r²SCAN+rVV10 gives the (213) surface of Ag2CuAsS4 [I-42m] (remark: may be polar) an E_surf of 0.48 J/m2.
r²SCAN+rVV10 gives the (12-32) surface of Cs6O(NO3)(N3)3 [R-3c] (remark: perhaps lowered by a distortion) an E_surf of 0.21 J/m2.
r2SCAN predicts that the (101) surface of BaCa2MnPHF4 [P4/nmm] has an E_surf of 0.74 J/m2.
r2SCAN gives the (611) Ti4As3 surface [#220] an E_surf of 1.35 J/m2.
r2SCAN predicts that the (101) Ag3Mn(NO3)F6 surface [#1] (remark: may be polar) has an E_surf of 0.28 J/m2.
r²SCAN+rVV10 gives the (11-20) Li3CaCuTe3 surface [#160] an E_surf of 0.53 J/m2.
r2SCAN gives the (2-1-13) surface of MnFe3Si4 [R3] an E_surf of 2.08 J/m2.
r2SCAN predicts that the (001) surface of Ag2RuCO2F6 [P-1] has an E_surf of 0.07 J/m2.
r²SCAN+U predicts that the (010) facet of CaFeO(AsO4) [#19] has an E_surf of 0.71 J/m2.
r2SCAN predicts that the (111) surface of Fe4Rh3Pd [P4/mmm] has an E_surf of 1.98 J/m2.
r2SCAN gives the (111) BaI2 surface [#225] an E_surf of 0.14 J/m2.
PBEsol predicts that the (100) surface of SrLa3Ni2N4 [Amm2] has an E_surf of 0.81 J/m2.
r2SCAN gives the (21-31) Zr3N surface [#182] an E_surf of 2.07 J/m2.
r2SCAN gives the (021) Be15Al4O21 surface [#8] (remark: may be polar) an E_surf of 1.84 J/m2.
r2SCAN gives the (20-1) VCrMn4Co6B6 surface [#6] an E_surf of 2.92 J/m2.
r2SCAN predicts that the (0001) Ti3BO surface [#166] has an E_surf of 1.69 J/m2.
r2SCAN gives the (10-10) B6Sb surface [#166] an E_surf of 2.15 J/m2.
r²SCAN+rVV10 predicts that the (110) surface of SrCaAu2As2 [Pnnm] has an E_surf of 0.91 J/m2.
r2SCAN gives the (310) LiCa4B3N6 surface [#229] an E_surf of 1.43 J/m2.
r2SCAN predicts that the (0001) surface of Sc2S3 [R-3c] has an E_surf of 0.25 J/m2.
r²SCAN+rVV10 gives the (110) BeCN2 surface [#122] an E_surf of 0.47 J/m2.
r²SCAN+rVV10 predicts that the (11-20) Hg3CdO4 surface [#166] has an E_surf of 0.58 J/m2.
r2SCAN gives the (012) BeZnP2 surface [#29] (remark: may be polar) an E_surf of 0.82 J/m2.
r2SCAN gives the (010) surface of BeSnAsP [Cc] an E_surf of 0.89 J/m2.